When CaZn2Cu3 (Cmmm) (+1.5% uniaxial strain along [100]) is calculated with SevenNet-0 (machine-learned potential), the energy relative to the unstrained cell is 0.585 meV/atom and the uniaxial stress, positive in tension is 0.778 GPa.

When alpha-quartz silica (#154) (-2.4% uniaxial strain along [0001]) is calculated with non-SCC DFTB (tight binding), the energy relative to the unstrained cell is 1.570 meV/atom and the uniaxial stress, positive in tension is -1.720 GPa.

When CuPt-ordered InAlP2 (R3m) (+1.5% uniaxial strain along [11-20]) is calculated with GFN1-xTB (tight binding), the energy relative to the unstrained cell is 1.304 meV/atom and the uniaxial stress, positive in tension is 1.176 GPa.

When ScAlN2 (R-3m) (+2.4% biaxial strain in the (10-10) plane) is calculated with MACE-MPA-0 (machine-learned potential), the energy relative to the unstrained cell is 15.29 meV/atom and the mean in-plane stress, positive in tension is 9.789 GPa.

When ordered Si0.5Ge0.5 (#6) (+1.6% uniaxial strain along [010]) is calculated with Tersoff (force field), the energy relative to the unstrained cell is 2.475 meV/atom and the uniaxial stress, positive in tension is 2.319 GPa.

We ran PET-OMAD-S (machine-learned potential) on AuAg3In (#160) (+1.5% biaxial strain in the (0001) plane) and found that its energy relative to the unstrained cell is 3.022 meV/atom and its mean in-plane stress, positive in tension is 1.801 GPa.

When In2PAs (P-4m2) (+1.5% shear strain between [110] and [001]) is calculated with GFN1-xTB (tight binding), the energy relative to the unstrained cell is 0.447 meV/atom and the shear stress is 0.361 GPa.

When Sr2CaTi2O7 (#107) (+1.5% shear strain between [001] and [110]) is calculated with rigid-ion Morse (force field), the energy relative to the unstrained cell is 0.586 meV/atom and the shear stress is 0.986 GPa.

When Ba2TiPbO6 (#38) (-4.5% uniaxial strain along [100]) is calculated with MACE-MPA-0+D3(BJ) (machine-learned potential), the energy relative to the unstrained cell is 15.99 meV/atom and the uniaxial stress, positive in tension is -7.388 GPa.

When ZrW2Mo (#10) (+1.5% shear strain between [001] and [010]) is calculated with EAM (force field), the energy relative to the unstrained cell is 1.313 meV/atom and the shear stress is 1.650 GPa.

When Zn2SnGeO6 (R3) (+1.6% biaxial strain in the (0001) plane, other dimensions held) is calculated with rigid-ion Morse (force field), the energy relative to the unstrained cell is 7.684 meV/atom and the mean in-plane stress, positive in tension is 7.270 GPa.

We ran PET-OMat-S (machine-learned potential) on RuCoPdNi (#47) (+3% biaxial strain in the (001) plane) and found that its energy relative to the unstrained cell is 17.35 meV/atom and its mean in-plane stress, positive in tension is 6.739 GPa.